Crystal & Symmetry & Case & Functional & Closest Ar-Ti contact [angstrom] & Ar offset from the nearest ideal Ti position [angstrom] \\
\hline
Ti$_5$Si$_3$ & P6$_3$/mcm, #193 & $\mathrm{Ar_{i}}$ defect, most stable site, Ar next to 6 Ti & DFT (r2SCAN) & 2.47 & 2.26 \\